Co2Sc2Sn (P4/mbm); r²SCAN (remark: the magnetic order is undecided); magnetic moment per atom 0.00 μ_B/atom
Ba2BiEuO6 (P-1); GGA-PBEsol; energy to promote an f electron to empty band states (Hubbard-I limit) 6.3 eV
F4NiV (Cmmm); r²SCAN+U; magnetic moment per atom 0.17 μ_B/atom
I7SbSe2 (P21/m); r²SCAN+D4; average volume per atom 39.5 A^3/atom